First-principles data

- Ir3Si in I4/mcm, Mo substituting for Ir (12-fold site), 1 in 24: DFT (r2SCAN) N(E) within ~0.4 eV of EF 0.574 states/eV per atom
- SrCo2Ga2 in I4/mmm, neutral Co-on-Ga antisite, 25-atom cell: DFT (PBEsol) N(E) within ~0.4 eV of EF 0.784 states/eV per atom, spin polarization ratio near the Fermi energy -20.45 %, net μ_spin per cell 3.618 μB, maximum local spin moment 1.556 μB
- Mg4Pt5Sn6 in Cm, #8: hybrid DFT (HSE06) N(E) within ~0.4 eV of EF 0.339 states/eV per atom
- Sc6Zn5Si in Cmmm, #65: N12 N(E) within ~0.4 eV of EF 0.741 states/eV per atom